{"formula": "YCuAsO", "sg": "P4/nmm", "xc": "r2SCAN", "plasma frequency [eV]": 3.56, "rms Fermi velocity [×10⁵ m/s]": 4.14, "resistivity times mean free path [×10⁻¹⁶ Ω m²]": 18.2, "lowest plasma frequency [eV]": 1.47, "highest plasma frequency [eV]": 4.23, "resistivity times mean free path along best axis [×10⁻¹⁶ Ω m²]": 13.2}
{"formula": "calcium thorium uranium nitride Ca4Th3UN8", "sg": "R-3m", "xc": "r2SCAN", "plasma frequency [eV]": 1.70, "rms Fermi velocity [×10⁵ m/s]": 2.46, "resistivity times mean free path [×10⁻¹⁶ Ω m²]": 48.0, "lowest plasma frequency [eV]": 1.48, "highest plasma frequency [eV]": 2.07, "resistivity times mean free path along best axis [×10⁻¹⁶ Ω m²]": 35.3}